Simulation summary

r2SCAN with HSE06 band edges run on ferroelectric lithium tantalate (R3c, #161), Mg_i defect, growth conditions chosen to minimise the dopant's formation energy, Mg chemical potential -1.58 eV referenced to the element (remark: a lower state may be missing; not checked against measurements) finished: formation energy with Fermi level at valence band top (charge +1) = -2.70 eV
r²SCAN run on S at the 52.2° Σ75 (3 -4 0)/(2 -11 10) asymmetric GB in bcc Mo, lowest-energy solute arrangement identified, 2.69 per nm² finished: shortest S-Mo distance = 2.31 Å, mean Bader charge of the S solute atoms = -1.23 e, mean Voronoi volume of the S solute atoms = 13.5 Å³
PBEsol run on ZrO2 (Pca2₁), (001) film, equibiaxial strain -2%, single domain, long axis labelled 1, polarization axis labelled 3 with its sense taken from the fluorite parent (remark: not checked against measurements) finished: piezoelectric constant d33,f of a clamped film (along its normal) = -2.28 pm/V
optB88-vdW//r2SCAN+rVV10 run on OH-terminated amorphous SiO2 (4.1 OH nm⁻²), reaction O-H* + MoO2Cl2 → O-MoO2Cl* + HCl at a full inhibitor layer of butylphosphonic acid (bound by BuPO3H2 + OH* → PC4H10O3* + H2O; 3.4 per nm²), less one molecule per cell,, slab cell with a surface area of 1.45 nm² (remark: not checked against measurements; one patch of a glass that a learned potential made; the slab has a lower form) finished: reaction energy (from the separated reactants to the adsorbed products) = -0.36 eV
r2SCAN+rVV10 run on ZrO2:Ge (Pca2₁, Ge on 6.25% of cation sites), film orientation (001), biaxial strain +1%, alloy model: one Zr30Ge2O64 SQS, domain state: single, tensor axes: 1 = long axis, 3 = P direction from the fluorite reference (remark: not checked against measurements) finished: piezoelectric constant e33 = -2.07 C/m², piezoelectric constant e31 = -2.55 C/m², piezoelectric constant e32 = -2.05 C/m², piezoelectric constant e15 = -0.46 C/m², piezoelectric constant e24 = 0.91 C/m²
dielectric-dependent range-separated hybrid r2SCAN run on Mg on Sn's site in free-standing monolayer 1T-SnSe2 (remark: such values missed their lab check) finished: transition level above valence band (+2/0) = 0.55 eV, transition level below conduction band (+2/0) = 1.81 eV, transition level relative to the vacuum level (+2/0) = -6.49 eV, transition level above valence band (0/-2) = 1.72 eV, transition level below conduction band (0/-2) = 0.64 eV, transition level relative to the vacuum level (0/-2) = -5.33 eV
B2GP-PLYP-D3(BJ)//ωB97X-D3(BJ) run on gas-phase dissociative ionization e⁻ + GaMe(dmae) → Ga(dmae)⁺ + CH3 + 2 e⁻, dmae: 2-dimethylaminoethoxo (remark: not checked against measurements) finished: thermochemical threshold energy at 0 K = 8.51 eV
r2SCAN-D4//rev-vdW-DF2 run on sublimation In2(C2H7N2)2(Me)4(s) → In2(C2H7N2)2(Me)4(g) (C2H7N2 has SMILES CN(C)[NH-]), hypothetical molecular solid isotypic with the gallium analogue, P-1, Z(primitive) = 1 (remark: the same calculation in rev-vdW-DF2 missed its lab check on differences between like compounds; the real compound may be bridged, and far less volatile) finished: static sublimation energy (no vibrations) = 97.9 kJ/mol, sublimation enthalpy at 298 K = 91.9 kJ/mol, D4 dispersion part of the static sublimation energy = 59.7 kJ/mol
ωB97M-V//ωB97X-D3(BJ) run on the gas-phase dissociation PH2Br⁻ → PHBr⁻ + H (remark: not checked against measurements) finished: dissociation energy at 0 K = 2.60 eV
harmonic transition-state theory on r2SCAN+rVV10//rev-vdW-DF2 run on loss of one H atom from adsorbed CH3C(CH3)N to the Ni/Si-terminated NiSi(111) surface, leaving CH3C(CH2)N* and H* (remark: the same calculation in rev-vdW-DF2 missed its lab check on barriers) finished: log10 of the forward rate constant in s⁻¹ (200 °C) = 4.5, log10 of the forward rate constant in s⁻¹ (300 °C) = 6.1, log10 of the forward rate constant in s⁻¹ (400 °C) = 7.2, log10 of the backward rate constant in s⁻¹ (300 °C, per site at unit coverages) = 0.0
HSE06 on r2SCAN geometries run on amorphous Ga-Zn oxide (Ga:Zn = 1:2), H on metal at an O vacancy holding one H (charge +1) (remark: such values missed their lab check, which had only other elements; a learned potential made the glass; some sites include a lasting rearrangement of the glass) finished: size of the quadrupole coupling C_Q of ²H (mean over 5 sites) = 0.071 MHz, size of the quadrupole coupling C_Q of ²H (lowest of 5 sites) = 0.058 MHz, size of the quadrupole coupling C_Q of ²H (highest of 5 sites) = 0.084 MHz, scatter (1σ) of the size of the quadrupole coupling C_Q of ²H (over 5 sites) = 0.011 MHz
PBEsol ΔSCF on r2SCAN+rVV10 geometries run on bare NiAl(110), Cl atom (bonded to Si; one of 2 alike) of intact adsorbed SiH2Cl2, coverage 1.08 per nm² (remark: its lab check passed, but had no case like this; partly dissociated, with a bond stretched by over 18%) finished: core-level Cl 2p3/2 binding energy (from the Fermi level, calibrated to one measured line) = 199.20 eV